Calculated properties

Calculations on the H_i–Ti_Hf complex in HfO2 (space group Pca2_1, No. 29) (charge -2, spin 1/2, about C1 symmetry, nucleus: H with 3 Hf at 1.95 to 2.54 Å and 2 O at 2.12 to 2.14 Å, part of the defect, 2.62 Å from the atom with the most spin) with HSE (remark: the electron may be partly the host's own) yield an isotropic ¹H hyperfine coupling a of -1.09 MHz, an axial ¹H hyperfine coupling b (A∥ = a + 2b) of 4.85 MHz and a net spin on the atom (in its Voronoi cell) of 0.008 electrons.

With DD-PBE0 on HSE06 geometries, we obtain for the H_i–B_Mg complex in MgO (space group Fm-3m, No. 225) (charge +1, spin 1/2, about Cs symmetry, nucleus: H with 1 O at 1.15 Å, part of the defect, 1.56 Å from the atom with the most spin) (remark: this charge is never the stable one) an isotropic ¹H hyperfine coupling a of 184 MHz, an axial ¹H hyperfine coupling b (A∥ = a + 2b) of 45.2 MHz and a net spin on the atom (in its Voronoi cell) of 0.268 electrons.

With HSE, we obtain for the H_i–V_N complex in BN (space group F-43m, No. 216) (charge +1, spin 1/2, about C3v symmetry, nucleus: H with 1 B at 1.22 Å, part of the defect and with the most spin) an isotropic ¹H hyperfine coupling a of 130 MHz, an axial ¹H hyperfine coupling b (A∥ = a + 2b) of 28.5 MHz, a net spin on the atom (in its Voronoi cell) of 0.166 electrons, a net s spin on the atom (in its PAW sphere) of 0.033 electrons and a net p spin on the atom (in its PAW sphere) of 0.019 electrons.